| formula | symmetry | system | functional | remark | result | observed |
|---|---|---|---|---|---|---|
| monoclinic CaCuSbTe3 | P21/m | - | SG4 | doubtful | directionally averaged hole effective mass (harmonic mean) 0.593 m0 | - |
| orthorhombic NbSi3C4 | Amm2 | at 6 GPa | BEEF-vdW | - | cell volume per atom 11.2 A^3/atom | - |
| orthorhombic Pt2Al | Pnma | -1.2% biaxial strain in the (010) plane | EAM (force field) | doubtful: it relaxed to a cell whose proportions differ from the given one's by over 8% | cell volume per atom 14.9 A^3/atom | - |
| monoclinic ditellurium iodide | C2/m | +6.75% shear strain between [001] and [010] | HSE06+D3 | - | calculated electronic band gap 1.00 eV | unstrained Te2I (phase not stated): band gap 0.69 eV (single crystal, thermal gap from conductivity, electrical conductivity vs temperature) |
| Cu2Sn3GeTe6 | C2/m | - | PET-OMAD-S (machine-learned potential) | - | Hill shear modulus 24.38 GPa; isotropic Young's modulus in the Voigt–Reuss–Hill (VRH) scheme 63.97 GPa; Poisson's ratio (Voigt–Reuss–Hill average) 0.312; aggregate compressional wave velocity VP 3.529 km s⁻¹; transverse sound velocity vt of the polycrystalline aggregate 1.846 km s⁻¹; elastic Debye temperature θD 208.7 K | - |
| trigonal Ir2Rh3Ag | P3m1 | +0.75% uniaxial strain along [0001] | DFT (r2SCAN) | - | calculated electronic band gap 0.00 eV | - |
| trigonal InYAl2N4 | P3m1 | +1.5% biaxial strain in the (0001) plane | PET-OMat-S (machine-learned potential) | - | strain energy per atom 4.250 meV/atom; average of the two in-plane principal stresses (tension taken as positive) 3.170 GPa | - |
| ReO3-type tungsten(VI) oxide | - | +4.5% shear strain between [110] and [001] | hybrid DFT (HSE06) | - | average nearest-neighbor distance 1.895 Å; minimum first-shell coordination distance d_min of O 1.895 Å; longest O–neighbour distance in the first coordination sphere 1.895 Å | - |